DFT results

Within r²SCAN+rVV10, Fr$_2$PbBi$_2$ in #12 is found to have a nearest neighbours (Bi–Bi) of 3.07 Å, a nearest neighbours (Pb–Bi) of 3.12 Å, a nearest neighbours (Fr–Bi) of 3.81 Å and a nearest neighbours (Fr–Pb) of 3.89 Å.

CaEu$_2$AsCl$_3$ in #123 was studied in r²SCAN+rVV10, where its nearest neighbours (Ca–As) equals 2.90 Å and its nearest neighbours (Eu–Cl) equals 2.90 Å.

Co$_3$Al$_3$Si$_4$ in #229 was studied in r2SCAN, where its nearest neighbours (Co–Si) equals 2.30 Å and its nearest neighbours (Co–Al) equals 2.41 Å.

Sr$_2$RuZnN in #123 was studied in r2SCAN, where its nearest neighbours (Ru–N) equals 1.90 Å, its nearest neighbours (Sr–N) equals 2.69 Å and its nearest neighbours (Sr–Zn) equals 3.29 Å.